First-principles data

| compound | system | functional | remark | result |
|---|---|---|---|---|
| the gas-phase reaction Si(OMe)4 → SiH(OMe)3 + HCHO | - | CCSD(T)//PBE0-D3(BJ) | not checked against measurements | one-step enthalpic barrier at 298 K 327.9 kJ mol⁻¹ |
| the gas-phase reaction CoCp(chd) + H2 → CoH(chd) + CpH | chd: 1,3-cyclohexadiene | ωB97M-V//PBE0-D3(BJ) | not checked against measurements; the products need a change of spin; oxidative addition wasn't searched | enthalpy of activation, ΔH‡, at T = 298 K for a single step, with separated reactants as the zero of enthalpy 209.2 kJ mol⁻¹; Δ‡G (one step, 298 K, 1 bar, from separated reactants) 244 kJ mol⁻¹; Δ‡G (one step, 500 K, 1 bar, from separated reactants) 269 kJ mol⁻¹; Δ‡G (one step, 700 K, 1 bar, from separated reactants) 295 kJ mol⁻¹ |
| the gas-phase reaction Si3H8 + H2O → SiH(SiH3)2(OH) + H2 | - | PBE0-D3(BJ) | not checked against measurements; the barrier from the reactants' complex may be much higher | enthalpy of activation, ΔH‡, at T = 298 K for a single step, with separated reactants as the zero of enthalpy 137.8 kJ mol⁻¹; entropy of activation at 298 K and 1 bar (elementary step, from separated reactants) -142 J/(mol K) |
| gas-phase reaction B(tBu)3 → BH(tBu)2 + Me2C=CH2 | - | ωB97M(2)//PBE0-D3(BJ) | the same calculation in ωB97M-V missed its lab check | one-step enthalpic barrier at 298 K 127.2 kJ mol⁻¹ |
| abstraction reaction MoCl5 + CH3 → MoCl4 + CH3Cl in the gas phase | - | ωB97M-V//ωB97X-D3(BJ) | this method missed its lab check on activation energies | transition-state enthalpy relative to the separated reactants at 298 K for the triplet pathway -2.7 kJ mol⁻¹ |
| gas-phase reaction SiH3(NiPr2) → SiH3(NHiPr) + propene | - | ωB97M-V//PBE0-D3(BJ) | not checked against measurements | one-step enthalpic barrier at 298 K 285.4 kJ mol⁻¹; one-step activation free energy at 298 K and 1 bar 286 kJ mol⁻¹; one-step activation free energy at 500 K and 1 bar 286 kJ mol⁻¹; one-step activation free energy at 700 K and 1 bar 286 kJ mol⁻¹ |
| the gas-phase reaction SiCl3OC(CH3)(CHC(CH3)(O)) → CH3C(O)CHCCH2 + SiCl3OH | - | ωB97M(2)//PBE0-D3(BJ) | the same calculation in ωB97M-V missed its lab check on main-group barriers | enthalpy barrier at 298 K for one step 310.9 kJ mol⁻¹ |
| gas-phase reaction SiH3N(C(CH3)(NCH3))(CH3) → SiHN(C(CH3)(NCH3))(CH3) + H2 | - | CCSD(T)//PBE0-D3(BJ) | the same calculation in ωB97M-V missed its lab check on main-group barriers | enthalpy barrier at 298 K for one step 240.8 kJ mol⁻¹ |
| the gas-phase reaction Al(CH3CH(CH3)O)I2 → AlHI2 + CH3C(CH3)O | - | RPBE//PBE0-D3(BJ) | the same calculation in ωB97M-V missed its lab check on main-group barriers; the saddle lies below the separated products | enthalpy barrier at 298 K for one step 108.9 kJ mol⁻¹ |
| gas-phase reaction La(OEt)3 + H2O → La(OH)(OEt)2 + EtOH | - | r2SCAN-D4//PBE0-D3(BJ) | not checked against measurements; the saddle lies below the separated products; the reactants first form a complex; the barrier from the reactants' complex may be much higher | enthalpy of activation, ΔH‡, at T = 298 K for a single step, with separated reactants as the zero of enthalpy -65.8 kJ mol⁻¹ |
| gas-phase protolysis Ru(CH3)Cp(CO)2 + HI → RuCpI(CO)2 + CH4 | - | ωB97M-V//ωB97X-D3(BJ) | this method missed its lab check on activation energies | enthalpy of activation at 298 K (singlet pathway, from separated reactants) 67.0 kJ mol⁻¹ |
| gas-phase reaction MoO2Cl2 + C6H5OH → MoO2(OC6H5)Cl + HCl | second reactant: a molecular model of a phenolic hydroxyl; surface modeled: an oxidised carbon mask, or a resist | ωB97M-V//ωB97X-D3(BJ) | not checked against measurements | enthalpy of activation at 298 K (singlet pathway, from separated reactants) 40.8 kJ mol⁻¹ |
| gas-phase reaction Al(CH3CH(CH2)CH3)I2 → AlHI2 + CH3C(CH2)CH3 | - | ωB97M(2)//PBE0-D3(BJ) | the same calculation in ωB97M-V missed its lab check on main-group barriers; the saddle lies below the separated products | enthalpy barrier at 298 K for one step 113.7 kJ mol⁻¹ |
| gas-phase reaction SeH(vinyl) → Se + C2H4 | - | ωB97M-V//PBE0-D3(BJ) | not checked against measurements; spin-contaminated; the products need a change of spin | one-step enthalpic barrier at 298 K 189.1 kJ mol⁻¹; one-step activation free energy at 298 K and 1 bar 188 kJ mol⁻¹; one-step activation free energy at 500 K and 1 bar 188 kJ mol⁻¹; one-step activation free energy at 700 K and 1 bar 189 kJ mol⁻¹ |
| gas-phase reaction cyclo[CH(SiH3)CHCHCHCH] → cyclo[C(SiH2)CHCHCHCH] + H2 | - | optB88-vdW//PBE0-D3(BJ) | the same calculation in ωB97M-V missed its lab check on main-group barriers | enthalpy barrier at 298 K for one step 278.9 kJ mol⁻¹ |
| the gas-phase reaction NbF5 + H2O → NbF4(OH) + HF | - | r2SCAN-D4//PBE0-D3(BJ) | not checked against measurements; the saddle lies below the separated products; the barrier from the reactants' complex may be much higher | enthalpy of activation, ΔH‡, at T = 298 K for a single step, with separated reactants as the zero of enthalpy 0.6 kJ mol⁻¹ |
| gas-phase reaction TiHI3 → TiI2 + HI | - | r2SCAN-D4//PBE0-D3(BJ) | not checked against measurements; the saddle lies below the separated products; the functionals disagree widely; the program warned about an electronic state; the products need a change of spin | one-step enthalpic barrier at 298 K 218.2 kJ mol⁻¹ |
| gas-phase reaction TiCp(OiPr)3 → TiCp(OH)(OiPr)2 + propene | - | PBE0-D3(BJ) | not checked against measurements | one-step enthalpic barrier at 298 K 240.4 kJ mol⁻¹; one-step entropy change on activation at 298 K and 1 bar -1 J/(mol K) |
| homogeneous gas reaction in which GeCl4 and AlI3 swap ligands to yield GeCl3I and AlClI2 | - | ωB97M-V//ωB97X-D3(BJ) | not checked against measurements | enthalpy of activation at 298 K (singlet pathway, from separated reactants) 35.8 kJ mol⁻¹ |
| gas-phase reaction SnMe4 + H2O → SnMe3(OH) + CH4 | - | ωB97M-V//PBE0-D3(BJ) | not checked against measurements; the barrier from the reactants' complex may be much higher | enthalpy of activation, ΔH‡, at T = 298 K for a single step, with separated reactants as the zero of enthalpy 140.1 kJ mol⁻¹; Δ‡G (one step, 298 K, 1 bar, from separated reactants) 180 kJ mol⁻¹; Δ‡G (one step, 500 K, 1 bar, from separated reactants) 206 kJ mol⁻¹; Δ‡G (one step, 700 K, 1 bar, from separated reactants) 231 kJ mol⁻¹ |
| gas-phase reaction CH3CH2SH + cyclo[OSiH2OSiH2] → CH3CH2SSiH2OSiH2OH | second reactant: a molecular model of a siloxane ring of two Si; surface modeled: silica | r2SCAN-D4//ωB97X-D3(BJ) | not checked against measurements | enthalpy of activation at 298 K (singlet pathway, from separated reactants) 64.9 kJ mol⁻¹ |
| gas-phase reaction IrF6 + NH3 → IrF5(NH2) + HF | - | ωB97M-V//PBE0-D3(BJ) | not checked against measurements; the barrier from the reactants' complex may be much higher | enthalpy of activation, ΔH‡, at T = 298 K for a single step, with separated reactants as the zero of enthalpy 73.3 kJ mol⁻¹; Δ‡G (one step, 298 K, 1 bar, from separated reactants) 102 kJ mol⁻¹; Δ‡G (one step, 500 K, 1 bar, from separated reactants) 123 kJ mol⁻¹; Δ‡G (one step, 700 K, 1 bar, from separated reactants) 142 kJ mol⁻¹ |
| the gas-phase reaction Zr(NMe2)3(NEt2) → Zr(NHEt)(NMe2)3 + C2H4 | - | PBE0-D3(BJ) | not checked against measurements | one-step enthalpic barrier at 298 K 263.7 kJ mol⁻¹; one-step entropy change on activation at 298 K and 1 bar -4 J/(mol K) |
| abstraction reaction SiBr4 + CH3 → SiBr3 + CH3Br in the gas phase | - | PBE0-D3(BJ)//ωB97X-D3(BJ) | the same calculation in ωB97M-V missed its lab check on activation energies; the saddle lies below the separated products | enthalpy of activation at 298 K (doublet pathway, from separated reactants) 65.2 kJ mol⁻¹ |
| the gas-phase reaction SiMe(NMe2)3 + H2O → SiMe(NMe2)2(OH) + HNMe2 | - | ωB97M(2)//PBE0-D3(BJ) | not checked against measurements; the barrier from the reactants' complex may be much higher | enthalpy of activation, ΔH‡, at T = 298 K for a single step, with separated reactants as the zero of enthalpy 91.5 kJ mol⁻¹ |
| the gas-phase reaction MoCl6 + H2O → MoCl5(OH) + HCl | - | r2SCAN-D4//PBE0-D3(BJ) | not checked against measurements; the barrier from the reactants' complex may be much higher | enthalpy of activation, ΔH‡, at T = 298 K for a single step, with separated reactants as the zero of enthalpy 65.6 kJ mol⁻¹ |
| gas-phase protolysis Pt(MeCp)(CH3)3 + N2H4 → Pt(NH2NH)(MeCp)(CH3)2 + CH4 | - | r2SCAN-D4//ωB97X-D3(BJ) | the same calculation in ωB97M-V missed its lab check on activation energies | enthalpy of activation at 298 K (singlet pathway, from separated reactants) 146.3 kJ mol⁻¹ |
| gas-phase oxidative-addition pathway from Ru(CO)4 + H2O to RuH(OH)(CO)4 | - | CCSD(T)//ωB97X-D3(BJ) | the same calculation in ωB97M-V missed its lab check on activation energies; its basis overbinds saddles with such heavy atoms, so the barrier is probably too low | enthalpy of activation at 298 K (singlet pathway, from separated reactants) 79.6 kJ mol⁻¹ |
| the gas-phase reaction Ru(C2H5)Cp(CO)2 + cyclo[NHSiH2NHSiH2] → Ru(NHSiH2NHSiH2CH2CH3)Cp(CO)2 | second reactant: a molecular model of a silazane ring of two Si; surface modeled: silicon nitride | PBE0-D3(BJ)//ωB97X-D3(BJ) | not checked against measurements; a structure keeps a stray imaginary mode | enthalpy of activation at 298 K (singlet pathway, from separated reactants) 193.0 kJ mol⁻¹ |
| gas-phase reaction Ge(OiPr)4 + H2O → Ge(OH)(OiPr)3 + iPrOH | - | ωB97M-V//PBE0-D3(BJ) | not checked against measurements; the barrier from the reactants' complex may be much higher | enthalpy of activation, ΔH‡, at T = 298 K for a single step, with separated reactants as the zero of enthalpy 53.3 kJ mol⁻¹; Δ‡G (one step, 298 K, 1 bar, from separated reactants) 103 kJ mol⁻¹; Δ‡G (one step, 500 K, 1 bar, from separated reactants) 137 kJ mol⁻¹; Δ‡G (one step, 700 K, 1 bar, from separated reactants) 170 kJ mol⁻¹ |
| gas-phase reaction Al(Me-amd)(CH3)2 → AlH(CH3)2 + CH3NC(CH3)NCH2 | Me-amd: N,N'-dimethylacetamidinate | PBE0-D3(BJ)//ωB97M-V | the same calculation in ωB97M-V missed its lab check on main-group barriers; the saddle lies below the separated products; a bond opens before this saddle, over an unknown barrier | enthalpy barrier at 298 K for one step 198.7 kJ mol⁻¹ |
| abstraction reaction HfI4 + SiH3 → HfI3 + SiH3I in the gas phase | - | PW6B95-D3(BJ)//ωB97X-D3(BJ) | the same calculation in ωB97M-V missed its lab check on activation energies; the saddle lies below the separated products; a lower saddle may exist; strong spin-orbit coupling is left out | enthalpy of activation at 298 K (doublet pathway, from separated reactants) 22.5 kJ mol⁻¹ |